DFT results

| crystal | symmetry | case | method | remark | result |
|---|---|---|---|---|---|
| amorphous InGaZnO4 with 6.9 OH per nm² | - | reaction HfCl4 → HfCl3* + Cl* at a full inhibitor layer of butanethiol (bound by BuSH + OH* → C4H9S* + H2O; 5.2 per nm²), less one molecule per cell,, 1.16 nm² cell, gas at 10 Pa | transition-state theory on HSE06-D3(BJ)//r2SCAN+rVV10 | not checked against measurements; from a constrained structure, not a true saddle; one patch of a glass that a learned potential made; the slab has a lower form; the top may be a constrained point on the way into the layer; with estimated vibrations | log10 of the site-normalised net rate (s⁻¹) at 150 °C, parallel reactions not considered 3.9; log10 of the site-normalised net rate (s⁻¹) at 250 °C, parallel reactions not considered 3.2; log10 of the site-normalised net rate (s⁻¹) at 350 °C, parallel reactions not considered 2.3 |
| gas-phase ligand-exchange reaction SiHCl$_{3}$ + SiH(CH$_{3}$)$_{3}$ → SiH$_{2}$Cl$_{2}$ + SiCl(CH$_{3}$)$_{3}$ | - | - | ωB97M-V//ωB97X-D3(BJ) | - | Eckart tunnelling correction κ for the highest-energy TS at 100 °C 1; Eckart tunnelling correction κ for the highest-energy TS at 200 °C 1; Eckart tunnelling correction κ for the highest-energy TS at 300 °C 1; Eckart tunnelling correction κ for the highest-energy TS at 400 °C 1 |
| free pair of neutral arsenic and niobium atoms | - | lowest-lying state found, measured from the free-atom dissociation limit | scalar-relativistic PBE0 | not checked against measurements | interatomic potential at 0.7 Å 635.5 eV; interatomic potential at 0.8 Å 386.2 eV; interatomic potential at 0.9 Å 245.6 eV; interatomic potential at 1 Å 159.2 eV; interatomic potential at 1.1 Å 104.0 eV; interatomic potential at 1.2 Å 67.68 eV |
| non-crystalline SiO$_{2}$ with 4.1 surface OH groups per square nanometer | - | WCl5 adsorbed on a full inhibitor layer of acetic acid (bound by AcOH + OH* → C2H3O2* + H2O; 3.4 per nm²), surface cell area 1.45 nm², p = 10 Pa | transition-state theory on rev-vdW-DF2//r2SCAN+rVV10 | not checked against measurements; one patch of a glass that a learned potential made; the slab has a lower form; with estimated vibrations | log₁₀ of the equilibrium fractional surface coverage of the undissociated molecule at 400 °C, reactions excluded -5.7 |
| monoclinic HfO2 | P21/c | Si on Hf's site next to interstitial H, charge -1, C1 symmetry, local vibrational mode: the 2nd highest of 6, a bend or wag of H across its bond to Si | r2SCAN | - | harmonic vibrational frequency shift on substituting ³⁰Si for the defect's ²⁸Si -2.7 1/cm |
| CuAu-I ordered InGaAs$_{2}$ | P-4m2 | Ag diffusing interstitially, an ordered alloy, path: the lowest for long-range travel, charge +1 | HSE06 | a rival form or path lies close; not checked against measurements | lowest principal component of the activation elastic dipole tensor, transition state minus the orientation average of the ground state (positive if the crystal expands) -0.8 eV; middle eigenvalue of ΔP = P$_{saddle}$ − ⟨P$_{ground}$ state⟩, with ⟨ ⟩ the average over orientations (positive for lattice expansion) 1.7 eV; largest principal value of the saddle-point elastic dipole tensor relative to the orientationally averaged ground-state dipole tensor (positive for lattice expansion) 3.1 eV |
| bare Si(100) p(2×2) surface with tilted dimers | - | N atom (in C9H24HfN3; bonded to 2 C and Hf; one of 2 alike) of the adsorbed product of the step Hf(NEtMe)4 → Hf(NEtMe)3* + NEtMe*, adsorbed at a surface density of 0.85 × 10¹⁴ per cm² | r2SCAN on r2SCAN+rVV10 geometries | the product may have lower forms | ground-state Bader charge of N -1.26 e; N Bader charge (core-hole state, incl. hole charge) -1.19 e; increase in the adsorbate's Bader electron population with the core hole (an overestimate of the charge transfer) 0.31 |
| β-Ga$_{2}$O$_{3}$ | - | oxygen divacancy (V$_{\mathrm{O}}$–V$_{\mathrm{O}}$), charge 0, on the O site with 3 Ga at 1.84 to 1.94 Å, atom: O with 4 Ga at 1.93 to 2.07 Å, 3.0 Å from the defect | HSE06 ΔSCF on r2SCAN geometries | such values missed their lab check | O 1s BE shift referenced to the same crystallographic site in the pristine host -0.39 eV; O 1s core-level shift with respect to the site-averaged pristine bulk value -0.29 eV |
| transition state for the gas-phase ligand-exchange reaction Rh(CH$_{2}$CHCH$_{2}$)(CO)$_{2}$ + Al(CH$_{3}$)$_{3}$ → Rh(CH$_{3}$)(CO)$_{2}$ + Al(CH$_{2}$CHCH$_{2}$)(CH$_{3}$)$_{2}$ | - | singlet pathway, elementary step 1 of 2 | ωB97X-D3(BJ) | - | r(Rh–C) of the scissile bond 2.18 Å; Rh-C MBO (bond broken on reaction) 1.28; r(Al–C) of the scissile bond 2.13 Å; Al-C MBO (bond broken on reaction) 0.58; Rh-C internuclear distance for the bond formed in going from reactants to products 2.30 Å; Mayer bond order (MBO) of the Rh–C bond created during the reaction 0.52 |
| IrCl(ads) → Ir(ads) + Cl(ads) on Si-covered Ir(111) (16.5 Si atoms/nm²) | - | in-plane cell area 1.03 nm² | harmonic transition-state theory on rev-vdW-DF2 | this method missed its lab check on clean surfaces' barriers; the surface itself rearranges; the layer has a lower arrangement that the search missed; the saddle has no imaginary mode on a rigid slab; counts from the reactant's rearranged layer; the top may be too high, as its layer is in a higher form than the reactant's; the layer is metastable | common logarithm of the rate constant of the back reaction in s⁻¹ per site, at 300 °C and unit coverages 3.8 |
| amorphous In2O3 | - | O atom (bonded to 4 In at 2.17 to 2.22 Å), defect-free, quenched sample 4 | r2SCAN with semicore states | such values missed their lab check; a learned potential made the glass | nuclear quadrupole coupling constant C_Q of ¹⁷O -2.07 MHz |
| hydrogenated amorphous silicon carbonitride (a-SiCN:H, 21 at.% H, Si$_{46}$N$_{32}$C$_{26}$H$_{28}$ cell) | - | one N2 molecule, bottleneck site of one cell, centred 1.38 Å from the nearest atom of the original gas-free glass, encircled by 9 Si, 4 C and 5 N ring atoms, nearest contact nitrogen to hydrogen at 1.92 Å | transition-state theory on r2SCAN+rVV10 | not checked against measurements; the glass is a bond-switching model; for the intact gas, which may also react with the glass; uncertain by an order of magnitude or more; a real film may be far more permeable | common logarithm of that cell's permeation coefficient in mol/(m s Pa) for a dilute gas at 25 °C -57.0; common logarithm of that cell's permeation coefficient in mol/(m s Pa) for a dilute gas at 200 °C -41.6; common logarithm of that cell's permeation coefficient in mol/(m s Pa) for a dilute gas at 400 °C -33.8 |